Simulation summary

According to r2SCAN-D4//ωB97X-D3(BJ), the gas-phase dissociative electron attachment e⁻ + Ru(PhEt)(C4H6) → Ru(PhEt)⁻ + 1,3-C4H6 (PhEt: ethylbenzene, ligand: butadiene) (remark: not checked against measurements) has a thermodynamic threshold (T = 0 K) of 3.03 eV. According to PBE0-D3(BJ)//ωB97X-D3(BJ), gas-phase dissociative attachment (e + HfCl<sub>3</sub>(NC<sub>4</sub>H<sub>8</sub>) → NC<sub>4</sub>H<sub>8</sub>⁻ + HfCl<sub>3</sub>) (ligand: pyrrolidino) (remark: not checked against measurements) has a thermodynamic threshold (T = 0 K) of 3.66 eV. According to B2GP-PLYP-D3(BJ)//ωB97X-D3(BJ), the gas-phase dissociative electron attachment e⁻ + ZrF4(thf) → ZrF3(thf)⁻ + F (thf: tetrahydrofuran) (remark: not checked against measurements) has a thermodynamic threshold (T = 0 K) of 6.39 eV. At the B2GP-PLYP-D3(BJ)//ωB97X-D3(BJ) level, the gas-phase dissociative electron attachment e⁻ + PCl2(OiPr) → PCl2 + OiPr⁻ (remark: not checked against measurements) shows a thermodynamic threshold (T = 0 K) of 2.07 eV. At the r2SCAN-D4//ωB97X-D3(BJ) level, the gas-phase dissociative electron attachment e⁻ + Mg(OEt)2 → Mg(OEt)⁻ + OEt (remark: not checked against measurements; a structure keeps a stray imaginary mode) shows a thermodynamic threshold (T = 0 K) of 2.62 eV. According to B2GP-PLYP-D3(BJ)//ωB97X-D3(BJ), the EI fragmentation Sc(OH)<sub>2</sub> + e⁻ → [OH]⁺ + Sc(OH) + 2e⁻ (gas phase) (remark: not checked against measurements) has a thermodynamic threshold (T = 0 K) of 18.15 eV. At the r2SCAN-D4//ωB97X-D3(BJ) level, the gas-phase dissociative electron attachment e⁻ + MoO(NMe2) → Mo(NMe2)⁻ + O (remark: not checked against measurements) shows a thermodynamic threshold (T = 0 K) of 6.38 eV. At the B2GP-PLYP-D3(BJ)//ωB97X-D3(BJ) level, the gas-phase ion-pair formation e⁻ + SrBr → Sr⁺ + Br⁻ + e⁻ (remark: not checked against measurements) shows a thermodynamic threshold (T = 0 K) of 6.15 eV. At the PBE0-D3(BJ)//ωB97X-D3(BJ) level, the gas-phase ion-pair formation e⁻ + SiHBr2I → SiBr2I⁺ + H⁻ + e⁻ (remark: not checked against measurements) shows a thermodynamic threshold (T = 0 K) of 10.40 eV. According to PBE0-D3(BJ)//ωB97X-D3(BJ), the gas-phase ion-pair formation e⁻ + Si(O)MeCl → SiOCl⁻ + CH3⁺ + e⁻ (remark: not checked against measurements) has a thermodynamic threshold (T = 0 K) of 10.55 eV. According to PBE0-D3(BJ)//ωB97X-D3(BJ), the gas-phase DEA pathway of ZnH(SH) with ZnH⁻ as the ionic fragment and SH as the neutral fragment (remark: not checked against measurements) has a thermodynamic threshold (T = 0 K) of 2.84 eV. According to PBE0-D3(BJ)//ωB97X-D3(BJ), the gas-phase dissociative electron attachment e⁻ + Hdmamp → CH3C(CH2)(CH3)OH + NMe2⁻ (parent molecule: 1-dimethylamino-2-methyl-2-propanol) (remark: not checked against measurements) has a thermodynamic threshold (T = 0 K) of 2.80 eV. According to B2GP-PLYP-D3(BJ)//ωB97X-D3(BJ), the gas-phase ion-pair formation e⁻ + MoCpH(CO)3 → MoH(CO)3⁺ + Cp⁻ + e⁻ (remark: not checked against measurements) has a thermodynamic threshold (T = 0 K) of 10.75 eV. According to PBE0-D3(BJ)//ωB97X-D3(BJ), the gas-phase dissociative electron attachment e⁻ + SiH3(nBu) → SiH2(nBu)⁻ + H (remark: not checked against measurements) has a thermodynamic threshold (T = 0 K) of 2.59 eV. According to ωB97M-V//ωB97X-D3(BJ), the gas-phase dissociative ionization e⁻ + Ru(CO)4(NMe3) → Ru(CO)4 + NMe3⁺ + 2 e⁻ (remark: not checked against measurements) has a thermodynamic threshold (T = 0 K) of 8.77 eV. At the ωB97M-V//ωB97X-D3(BJ) level, the gas-phase dissociative ionization e⁻ + SbMe2(SMe) → SbMe(SMe) + CH3⁺ + 2 e⁻ (remark: not checked against measurements) shows a thermodynamic threshold (T = 0 K) of 12.14 eV. At the CCSD(T)//ωB97X-D3(BJ) level, the gas-phase dissociative ionization e⁻ + Rh(allyl)(CO) → Rh(allyl) + CO⁺ + 2 e⁻ (remark: not checked against measurements) shows a thermodynamic threshold (T = 0 K) of 15.93 eV. According to CCSD(T)//ωB97X-D3(BJ), the electron-induced ion-pair dissociation of gaseous AlCl₃(PH₃) into PH₃⁺ and AlCl₃⁻ (remark: not checked against measurements) has a thermodynamic threshold (T = 0 K) of 9.25 eV. At the CCSD(T)//ωB97X-D3(BJ) level, the gas-phase dissociative ionization e⁻ + Te(tBu)2 → Te(tBu)⁺ + tBu + 2 e⁻ (remark: not checked against measurements) shows a thermodynamic threshold (T = 0 K) of 9.96 eV. At the CCSD(T)//ωB97X-D3(BJ) level, the gas-phase dissociative electron attachment e⁻ + TaCl2(NMe2) → TaCl(NMe2) + Cl⁻ (remark: not checked against measurements; a ground state's spin is unsure) shows a thermodynamic threshold (T = 0 K) of 1.28 eV. According to ωB97M-V//ωB97X-D3(BJ), the gas-phase dissociative ionization e⁻ + SnCl(NH2)3 → SnCl(NH2)2⁺ + NH2 + 2 e⁻ (remark: not checked against measurements) has a thermodynamic threshold (T = 0 K) of 10.37 eV. According to PBE0-D3(BJ)//ωB97X-D3(BJ), the gas-phase dissociative electron attachment e⁻ + Ru(CO)4(CNMe) → Ru(CO)3(CNMe)⁻ + CO (CNMe: methyl isocyanide) (remark: not checked against measurements) has a thermodynamic threshold (T = 0 K) of 0.12 eV. At the B2GP-PLYP-D3(BJ)//ωB97X-D3(BJ) level, the gas-phase dissociative ionization e⁻ + YOCl → YO + Cl⁺ + 2 e⁻ (remark: not checked against measurements) shows a thermodynamic threshold (T = 0 K) of 17.55 eV. At the r2SCAN-D4//ωB97X-D3(BJ) level, the gas-phase dissociative ionization e⁻ + Al(iBu)3 → Al(iBu)2 + iBu⁺ (rearranged) + 2 e⁻ (remark: not checked against measurements) shows a thermodynamic threshold (T = 0 K) of 9.56 eV.